Within r2SCAN on HSE06 geometries, a vacancy of In next to a vacancy of P in zinc-blende InP (space group F-43m) (charge -1, spin 1/2, about C3v symmetry, nucleus: P with 4 In at 2.56 Å, 6.32 Å from the atom with the most spin, mean of 6 alike) (remark: this charge is never the stable one; the isotropic part lacks core polarization) is found to have an A_iso(³¹P) of 12.3 MHz and a dipolar ³¹P hyperfine coupling T (A∥ = A_iso + 2T) of 2.22 MHz.
A pair made of interstitial hydrogen and a phosphorus dopant on a silicon site in beta-Si₃N₄ (charge +1, spin 1/2, about C1 symmetry, nucleus: P with 4 N at 1.65 to 1.66 Å, part of the defect, 3.11 Å from the atom with the most spin) was studied in r2SCAN on HSE06 geometries (remark: this charge is never the stable one; the isotropic part lacks core polarization), where its A_iso(³¹P) equals 1.82 MHz and its dipolar ³¹P hyperfine coupling T (A∥ = A_iso + 2T) equals 1.71 MHz.
Interstitial hydrogen in cubic GaP (charge 0, spin 1/2, about C3v symmetry, nucleus: P with 4 Ga at 2.36 Å, 5.96 Å from the atom with the most spin, mean of 3 alike) was studied in PBEsol on HSE06 geometries (remark: this charge is never the stable one; the isotropic part lacks core polarization; in a test radical the isotropic part was over 25% off the all-electron value), where its A_iso(³¹P) equals 32.3 MHz and its dipolar ³¹P hyperfine coupling T (A∥ = A_iso + 2T) equals 4.04 MHz.
A phosphorus dopant on an aluminum site in w-AlN (charge -3, spin 1/2, about C1 symmetry, nucleus: P with 1 N at 1.81 Å and 3 Al at 2.43 to 2.55 Å, part of the defect and with the most spin) was studied in HSE06 (remark: this charge is never the stable one; the isotropic part lacks core polarization), where its A_iso(³¹P) equals 396 MHz and its dipolar ³¹P hyperfine coupling T (A∥ = A_iso + 2T) equals 216 MHz.
Within PBEsol on HSE06 geometries, a phosphorus dopant on an aluminum site in alpha-Al₂O₃ (charge -3, spin 1/2, about C1 symmetry, nucleus: P with 2 O at 1.87 to 1.94 Å, part of the defect and with the most spin) (remark: this charge is never the stable one; the isotropic part lacks core polarization; in a test radical the isotropic part was over 25% off the all-electron value) is found to have an A_iso(³¹P) of 95.0 MHz and a dipolar ³¹P hyperfine coupling T (A∥ = A_iso + 2T) of 243 MHz.
B on Si's site next to P on Si's site in α-quartz SiO2 (space group P3221) (charge +1, spin 1/2, about C1 symmetry, nucleus: P with 4 O at 1.51 to 1.54 Å, part of the defect, 3.87 Å from the atom with the most spin) was studied in DD-PBE0 on HSE06 geometries (remark: the isotropic part lacks core polarization), where its A_iso(³¹P) equals -2.95 MHz and its dipolar ³¹P hyperfine coupling T (A∥ = A_iso + 2T) equals 0.37 MHz.
Within PBEsol on HSE06 geometries, a pair made of interstitial nitrogen and a phosphorus dopant on a silicon site in 4H-SiC (4H polytype, charge +1, spin 1/2, on the quasi-cubic site of Si, about C1 symmetry, nucleus: P with 4 C at 1.73 to 1.82 Å, part of the defect, 1.73 Å from the atom with the most spin) (remark: the isotropic part lacks core polarization; in a test radical the isotropic part was over 25% off the all-electron value) is found to have an A_iso(³¹P) of -55.8 MHz and a dipolar ³¹P hyperfine coupling T (A∥ = A_iso + 2T) of -2.62 MHz.
A pair made of interstitial hydrogen and a phosphorus dopant on a silicon site in orthorhombic Si₂N₂O (space group Cmc2₁) (charge +1, spin 1/2, about C1 symmetry, nucleus: P with 1 O at 1.55 Å and 3 N at 1.64 Å, part of the defect, 3.09 Å from the atom with the most spin) was studied in PBEsol on HSE06 geometries (remark: this charge is never the stable one; the isotropic part lacks core polarization; in a test radical the isotropic part was over 25% off the all-electron value), where its A_iso(³¹P) equals 0.78 MHz and its dipolar ³¹P hyperfine coupling T (A∥ = A_iso + 2T) equals 1.20 MHz.
A pair made of a silicon monovacancy and a phosphorus dopant on a germanium site in zincblende SiGe (space group F-43m) (an ordered alloy, charge -2, spin 1/2, about Cs symmetry, nucleus: P with 3 Si at 2.30 Å, part of the defect, 3.66 Å from the atom with the most spin) was studied in r2SCAN on HSE06 geometries (remark: the isotropic part lacks core polarization), where its A_iso(³¹P) equals 1.29 MHz and its dipolar ³¹P hyperfine coupling T (A∥ = A_iso + 2T) equals -0.57 MHz.
Within DD-PBE0 on HSE06 geometries, a phosphorus dopant on an oxygen site in monoclinic Ga₂O₃ (charge 0, spin 1/2, on the O site with 3 Ga at a mean 1.91 Å, about Cs symmetry, nucleus: P with 3 Ga at 2.20 to 2.28 Å, part of the defect and with the most spin) (remark: this charge is never the stable one; the isotropic part lacks core polarization) is found to have an A_iso(³¹P) of 364 MHz and a dipolar ³¹P hyperfine coupling T (A∥ = A_iso + 2T) of 249 MHz.